Compound & Symmetry & Case & lab value & Functional & Remark & Result \\
\hline
Cd2Hg2SSeTe2 & Cmm2 & - & - & TASK & - & calculated direct band gap 0.648 eV \\
Cu2Ga2S3Se & Cm & - & CuGaS1.5Se0.5 (alloy, I-42d): optical gap 2.14 eV (absorption) & HSE12s & - & calculated direct band gap 1.419 eV \\
AuCuZr2 & P4/mmm & - & - & OFR2 & - & average volume per atom 18.2 Å^3/atom \\
TaPtCu & P-6m2 & - & - & HSE06 & - & C13 99.82 GPa; C33 510.8 GPa; C44 44.69 GPa; Poisson's ratio (Hill) 0.346; speed of sound (longitudinal, polycrystalline) 4.558 km/s; S-wave velocity of the polycrystalline material 2.209 km/s \\
ZrGeC2 & P3m1 & on the lattice of ZrSiC2 & - & HSE06 & - & calculated bandgap 1.79 eV \\
CsF3Ta & Pm-3m & cell parameters taken from CsVF3 & - & PBEsol & doubtful: a missing or small moment may come from starting with too little spin, or none & density of states within about 0.4 eV of the Fermi energy 0.804 states/eV per atom \\
ReS2Se2Sn & P-6m2 & - & - & r²SCAN+rVV10 & - & average volume per atom 21.6 Å^3/atom \\
In2Sb2SeSTe4 & Cm & - & - & r²SCAN+D4 & - & average volume per atom 30.3 Å^3/atom \\
I6InRb2Sb & R3 & under an applied pressure of 1 GPa & - & MACE-MPA-0+D3(BJ) (machine-learned potential) & doubtful; without LO-TO splitting & highest optical phonon frequency at Γ 124 cm⁻¹ \\
AlFeNiTi & F-43m & under biaxial strain of +1.5% in the (001) plane & - & HSE06 & doubtful & calculated bandgap 0.00 eV \\
SnSc4Te7 & P-3m1 & - & - & HSE06 & - & calculated bandgap 0.66 eV \\
In3Al2As5 & R3m & at 3 GPa & - & SCAN+rVV10 & - & average volume per atom 24.8 Å^3/atom \\